Simulation summary

Calculations on SrCrMn2F8 [Cmmm, no. 65] with DFT-PBEsol (remark: not the ground state) yield a bulk modulus of 70 GPa.
With MACE-MPA-0 (machine-learned potential), we obtain for CuGaSTe [Cc, no. 9] a bulk modulus of 54 GPa.
With PET-OMat-S (machine-learned potential), we obtain for Ta2Ti3NbW8Cr2 [Pm, no. 6] a bulk modulus of 219 GPa.
Calculations on La2TeH4 [R-3m] with MACE-MPA-0 (machine-learned potential) yield a bulk modulus of 60 GPa.
With PET-MAD-S 1.6 (machine-learned potential), we obtain for K2PtSb2 [Cmcm, no. 63] a bulk modulus of 18 GPa.
Calculations on ordered In0.6Ga0.4As0.4Sb0.6 [I-4m2, no. 119] with DFT-PBEsol yield a bulk modulus of 50 GPa.
With DFT-PBEsol, we obtain for Sc3C [Immm, no. 71] (remark: doubtful: it relaxed to a cell whose proportions differ from the given one's by over 8%) a bulk modulus of 77 GPa.
Calculations on Al2Si2S5O [Cm, no. 8] with DFT-r2SCAN yield a bulk modulus of 85 GPa.
With PET-MAD-S 1.6 (machine-learned potential), we obtain for Ta2Mo9 [P-1, no. 2] a bulk modulus of 176 GPa.
With DFT-PBEsol, we obtain for Cs2PdH4 [P42/mnm, no. 136] a bulk modulus of 13 GPa.
With MEAM (force field), we obtain for AgCu9 [P4/mmm, no. 123] a bulk modulus of 141 GPa.
With DFT-PBEsol, we obtain for Zr5FePt2 [Pbam] a bulk modulus of 134 GPa.
With MACE-MPA-0 (machine-learned potential), we obtain for Fe5Ni3B4 [Amm2, no. 38] a bulk modulus of 224 GPa.
With PET-OMat-S (machine-learned potential), we obtain for Nb4Ag3AuIn4 [Imm2, no. 44] a bulk modulus of 104 GPa.
With EAM (force field), we obtain for Ta4FePt [P4/mcc] a bulk modulus of 161 GPa.
With DFT-PBEsol, we obtain for RbHI2 [I4/mcm, no. 140] a bulk modulus of 10 GPa.
Calculations on ordered Cd0.8Hg0.2Se0.4Te0.6 [R3m, no. 160] with PET-OMat-S (machine-learned potential) yield a bulk modulus of 37 GPa.
With DFT-HSE06, we obtain for Y4PoTe3 [Pm-3m] a bulk modulus of 65 GPa.
Calculations on Zr4I4Br3Cl [P1] with PET-OMat-S+D3(BJ) (machine-learned potential) yield a bulk modulus of 28 GPa.
Calculations on ordered Hf2.5Zr0.5Co [Cm, no. 8] with SevenNet-l3i5 (machine-learned potential) yield a bulk modulus of 118 GPa.
With DFT-PBEsol, we obtain for Ni2SnSb [Pmmn, no. 59] a bulk modulus of 132 GPa.
Calculations on Ti2MoAl [P4/mmm] with DFT-PBEsol yield a bulk modulus of 146 GPa.
Calculations on La3ZnAl3Si2 [P-62m, no. 189] with SevenNet-l3i5 (machine-learned potential) yield a bulk modulus of 66 GPa.
Calculations on Cu5Al4 [I4/mmm, no. 139] with EAM (force field) yield a bulk modulus of 168 GPa.